Simulation summary

β-Si3N4(0001) slab carrying 6.0 OH and 6.0 NH surface groups per nm², reaction O-[C3H9Si]* + MoO2Cl2 → O-MoOCl2(O[C3H9Si])* at a full inhibitor layer of (dimethylamino)trimethylsilane (bound by SiMe3(NMe2) + H* → SiC3H9* + C2H7N; 2.0 per nm²), supercell area 1.50 nm², p_gas = 10 Pa
functional: transition-state theory on rev-vdW-DF2//r2SCAN+rVV10
remark: not checked against measurements; the slab has a lower form; with estimated vibrations
log10 of the net rate per site in s⁻¹ at 250 °C, ignoring competing reactions: -20.4
log10 of the net rate per site in s⁻¹ at 400 °C, ignoring competing reactions: -15.9
log10 of the net rate per site in s⁻¹ at 550 °C, ignoring competing reactions: -13.4